Calculations on a Si-on-Hf substitution (SiHf) in ordered Hf0.5Zr0.5O2 (space group Pc) (N↑ − N↓ equivalent to 0 μB at q = 0 and 1 μB at q = -1, higher-lying local minimum at q = -1) with DD-r2SCAN (remark: it has rearranged away from the named sites; from an extrapolated curve; such values missed their lab check) yield an E(q = -1, Req of q = 0) − E(q = -1, Req of q = -1) of 0.89 eV and a Huang–Rhys S of the final charge state -1 after a vertical transition at the geometry of charge state 0 of 20.

With r²SCAN, we obtain for La on Hf's site in HfO2 (space group Pca21) (net spin 1 μB at charge 0 and 0 μB at charge -1) (remark: the same atoms are lower as another defect; from an extrapolated curve; such values missed their lab check) an E(q = 0, Req of q = -1) − E(q = 0, Req of q = 0) of 0.69 eV and a Huang–Rhys S of the final charge state 0 after a vertical transition at the geometry of charge state -1 of 21.

With r²SCAN, we obtain for Mg on Si's site next to interstitial H in 4H-SiC (space group P63mc) (on the quasi-cubic site of Si, net spin 2 μB at charge +1 and 1 μB at charge 0, in a metastable form at charge +1) (remark: one charge would lose its carrier to a band; such values missed their lab check) an E(q = +1, Req of q = 0) − E(q = +1, Req of q = +1) of 0.18 eV, a Huang–Rhys S of the final charge state +1 after a vertical transition at the geometry of charge state 0 of 3.0, an effective phonon energy ħΩ in charge state +1, along the +1/0 configuration coordinate of 39 meV, an E(q = 0, Req of q = +1) − E(q = 0, Req of q = 0) of 0.19 eV, a Huang–Rhys S of the final charge state 0 after a vertical transition at the geometry of charge state +1 of 3.2 and an effective phonon energy ħΩ in charge state 0, along the +1/0 configuration coordinate of 43 meV.

With DD-r2SCAN, we obtain for C on O's site next to P on Si's site in α-quartz SiO2 (space group P3221) (net spin 1 μB at charge 0 and 0 μB at charge -1) (remark: such values missed their lab check) an E(q = 0, Req of q = -1) − E(q = 0, Req of q = 0) of 1.28 eV, a Huang–Rhys S of the final charge state 0 after a vertical transition at the geometry of charge state -1 of 22, an effective phonon energy ħΩ in charge state 0, along the 0/-1 configuration coordinate of 48 meV, an E(q = -1, Req of q = 0) − E(q = -1, Req of q = -1) of 1.28 eV, a Huang–Rhys S of the final charge state -1 after a vertical transition at the geometry of charge state 0 of 22 and an effective phonon energy ħΩ in charge state -1, along the 0/-1 configuration coordinate of 49 meV.